{"compound": "alpha-quartz SiO₂", "space_group": "No. 154", "system": "C-O pair (C_Si–Oᵢ), charge +1, spin 1/2, about C1 symmetry, nucleus: O with 1 O at 1.33 Å, part of the defect and with the most spin", "method": "DD-PBE0 on HSE06 geometries", "¹⁷O A_iso [MHz]": -62.3, "oxygen-17 anisotropic hyperfine constant b, defined by A∥ = a + 2b [MHz]": -129, "nuclear quadrupole coupling constant of ¹⁷O [MHz]": 20.8, "integrated spin magnetization in the atom's Voronoi volume [electrons]": 0.762}